DFT results

Crystal & Space group & Theory & E_f [eV atom⁻¹] \\
\hline
LaSbSiO6 & P2_1/m, no. 11 & r2SCAN & -2.6 \\